Computed values

## bare wurtzite ZnO(10-10), ordered monolayer of the phosphonic acid C7H9O3P (R-PO(OH)2 → RPO3H* + H*, R = benzyl, H* on a surface anion), 2.98 molecules per nm², 1 per cell
optB88-vdW on rev-vdW-DF2 geometries results
remark: this kind of calculation missed its lab check; such changes were mostly too negative
WF shift vs. uncoated substrate (flat-band vacuum-level step): -0.33 eV

## wurtzite Al0.67Sc0.33N with Y on 16.7% of the cation sites, (0001) film at -3% biaxial strain, one quasi-random Al24Sc16Y8N48 cell, single domain
r2SCAN+rVV10 results
remark: not checked against measurements
piezoelectric constant e33: 2.02 C m⁻²
piezoelectric constant e31: -0.80 C m⁻²
piezoelectric constant e15: -0.51 C m⁻²
e31,f: -2.05 C m⁻²

## Cl occupying the oxygen site in amorphous 3:2:1 In-Ga-Zn oxide, charge +1, as a chloride ion, with Cl bonded to Ga at 2.34 Å, In at 2.48 Å
r2SCAN results
remark: a learned potential made the glass
highest local vibrational mode frequency of the defect (harmonic, frozen host): 262 cm-1
QTAIM charge of that Cl atom: -0.60 e

## pristine AlN(11-20), neutral In atom on Al's site, A_cell = 1.07 nm²
HSE06-D3(BJ)//r2SCAN+rVV10 results
remark: its k-points omit Γ, so the gap may be too wide
calculated gap of the thin slab with its surface states (with In in the top atomic layer): 3.67 eV
highest occupied level of the slab (with In in the top atomic layer, relative to vacuum): -6.38 eV
lowest unoccupied level of the slab (with In in the top atomic layer, relative to vacuum): -2.72 eV
calculated gap of the thin slab with its surface states (with In in the second atomic layer): 4.63 eV
highest occupied level of the slab (with In in the second atomic layer, relative to vacuum): -6.63 eV
lowest unoccupied level of the slab (with In in the second atomic layer, relative to vacuum): -2.01 eV

## AlAs, niobium substituting for aluminum (Nb(Al)), chemical potentials referenced to the elemental phases
rev-vdW-DF2 with HSE06 band edges results
remark: not checked against measurements
formation energy ΔE_f with the Fermi level at the center of the bandgap: 2.61 eV
most stable charge state with the Fermi level at midgap: 0.00 e

## borophosphosilicate glass (BPSG) with 3 B and 2 P atoms per 14 Si atoms (Si28B6P4O75 cell), reaction P-O + H2 → P-H + H-O of one molecule with one P-O bond, one scissile bond (1.56 Å, chosen for a low TS), attacked P center bound to 4 O, leaving-group O to 1 P and 1 Si at 152° to the scissile bond
r2SCAN+rVV10 results
remark: not checked against measurements; the glass is a bond-switching model
initial-state energy (molecule next to the bond) referenced to the free gas and the bare glass: 0.29 eV

## AgZr2 (I4/mmm)
r2SCAN + Boltzmann transport with electron-phonon scattering results
remark: this method missed its lab check on Hall coefficients for a constant mean free path
ordinary Hall effect (OHE) coefficient in a weak a-axis magnetic field at 295 K (negative for electrons): 5.68 ×10⁻¹⁰ m³/C
ordinary weak-field Hall coefficient at 295 K with the field along the c axis (negative for electron-like carriers): 0.830 ×10⁻¹⁰ m³/C
orientationally averaged weak-field ordinary Hall coefficient at 295 K: 4.07 ×10⁻¹⁰ m³/C
phonon-limited μ_H at 295 K (from directional averages): 16 cm²/(V s)

## silanol-terminated SiO2(101) in the α-cristobalite structure, α_OH = 4.9 OH/nm² (single silanols only), reaction O-H* + Ni(acac)2 → O-Ni(acac)* + Hacac (first ligand exchange), in-plane supercell area 1.63 nm²
r2SCAN+rVV10 results
remark: its electronic state is in doubt
difference in zero-point energy between the transition state and the adsorbed state: -0.06 eV
ΔZPE of the transition state relative to the separated reactants: -0.05 eV

## bcc W(110) under a monolayer of hexagonal BN, 114 Å² surface cell
PBEsol + Boltzmann transport results
remark: the same calculation in r2SCAN missed its lab check
drift-momentum loss fraction 1 − p on electron scattering (specular = 0): 0.063
Δρ·d per surface, thick-film limit, averaged over current directions: 0.85 μΩ cm nm
thickness-normalised excess resistivity Δρ·d for one surface of a thick film, current in the [001] direction: 0.63 μΩ cm nm
thickness-normalised excess resistivity Δρ·d for one surface of a thick film, current in the [1-10] direction: 1.07 μΩ cm nm

## amorphous gallium zinc oxide (1:2 Ga:Zn) with one O replaced by N, O site, original bond lengths 1.89 Å (Ga) and 1.96, 2.01, 2.02 Å (Zn)
r2SCAN results
remark: a learned potential made the glass; not checked against measurements, and a related check on crystals missed; one site in one model
energy change on filling the oxygen vacancy from ½N2 (charge 0 before and -1 after, Fermi level at the conduction band edge, negative if favourable): 0.31 eV
energy change on filling the oxygen vacancy from ½N2 (charge +2 before and -1 after, Fermi level at the conduction band edge, negative if favourable): 0.35 eV

## gas-phase dissociative electron attachment e⁻ + MoMe → Mo⁻ + CH3
PBE0-D3(BJ)//ωB97X-D3(BJ) results
remark: not checked against measurements
E_th (thermochemical, 0 K): 1.70 eV

## reaction intermediate of ScBr3 + Al(CH3)3 → Sc(CH3)Br2 + Al(CH3)2Br (ligand exchange, gas phase), total spin 0, having both the existing and the new bonds
ωB97X-D3(BJ) results
molar entropy at 298 K and 1 bar referenced to the isolated reactants: -174.7 J/(mol K)
sum of Hirshfeld charges on the atoms of the first reactant: -0.05 e

## amorphous InGaZnO4 of low density (5.53 g/cm³), O atom (bonded to 1 Ga and 3 Zn; 3.52 Å from the defect) at interstitial H (charge +1; as a hydroxyl; nearest metals Zn at 2.5 Å, Ga at 2.5 Å, Zn at 2.5 Å, Ga at 2.7 Å and Zn at 3.0 Å)
LAK on r2SCAN geometries results
remark: such values missed their lab check; a learned potential made the glass
¹⁷O NMR quadrupolar coupling parameter C_Q: -1.86 MHz

## Cu4Lu3Si4 (Immm), r2SCAN-relaxed structure, a < b < c
LAK results
Sharvin conductance per unit area through the (001) plane: 0.194 ×10¹⁵ S/m²
Sharvin conductance per unit area through the (100) plane: 0.325 ×10¹⁵ S/m²
Sharvin conductance per unit area through the (010) plane: 0.241 ×10¹⁵ S/m²
Sharvin conductance per unit area through the (110) plane: 0.321 ×10¹⁵ S/m²
Sharvin conductance per unit area through the (101) plane: 0.317 ×10¹⁵ S/m²
Sharvin conductance per unit area through the (011) plane: 0.243 ×10¹⁵ S/m²

## Cu (Fm-3m), free-standing 0.76 nm diameter [110] nanowire, 10 atoms per repeat
RPBE on rescaled r2SCAN geometries results
remark: not checked against measurements
energy ΔE above the bulk crystalline phase (T = 0 K): 0.518 eV/atom
excess energy per unit nominal surface area at 0 K: 1.30 J/m2

## the gas-phase dissociation ZrCl3(OPh)⁺ → ZrCl2(OPh) + Cl⁺
ωB97M-V//ωB97X-D3(BJ) results
remark: not checked against measurements
ΔE of dissociation at 0 K: 9.48 eV